Calculated properties

Task: estimate the CCSD(T)//PBE0-D3(BJ) result for the gas-phase reaction HfCl3(NEtMe) → HfCl3(NHMe) + C2H4 (remark: not checked against measurements).
Answer: ΔH‡_298K for a single step 327.8 kJ/mol